When BeCd5S4Te2 (P3m1) is calculated with MACE-MPA-0 (machine-learned potential), the formation energy is -0.6 eV per atom.
We ran HSEsol on Sn₃V₂Se₁₀ (C2/m) and found that its largest spin moment on one atom is 1.733 μB.
We ran EAM (force field) on Mo₃W₄ (I4/mmm) and found that its elastic constant C44 is 136.3 GPa, its Poisson's ratio (Hill average) is 0.291, its longitudinal speed of sound in a polycrystal is 5.586 km/s, its transverse speed of sound in a polycrystal is 3.033 km/s and its elastic Debye temperature is 401.1 K.
We ran HSE06+D3(BJ) on C₁₈H₁₀Cl₂O₂S₂ (P1̄) (remark: doubtful) and found that its electron effective mass is 5.01 electron masses.
We ran r²SCAN+rVV10 on SnS (P21/m) (+1% biaxial strain in the (001) plane) and found that its longest distance from Sn to its first shell of neighbours is 3.283 Å and its strain normal to the (001) plane is -0.592 %.
When Ni₃Mn (P6₃/mmc) is calculated with GGA-PBEsol (remark: doubtful), the density is 8.928 g/cm³.
We ran PET-MAD-S 1.6 (machine-learned potential) on RhTa₄ (I4/m) and found that its volume is 17 Å³ per atom.
When Ni₂Rh₃Mo₅ (Cm) (pressure: 10 GPa) is calculated with BLYP, the calculated band gap is 0.0 eV.
We ran EAM (force field) on Fe₃Pt₂Co₃ (R3̄m) and found that its volume is 12 Å³ per atom.
When AlLiSiGeO₆ (P2) (ε_biax = +0.5% in the (010) plane) is calculated with PBE0, the calculated band gap is 7.0 eV.
We ran HSE06 on NiPt₈ (I4/mmm) and found that its calculated band gap is 0.0 eV.
We ran r²SCAN on NiIr₅ (Cmmm) and found that its density of states within about 0.2 eV of the Fermi level is 1.241 states/eV per atom.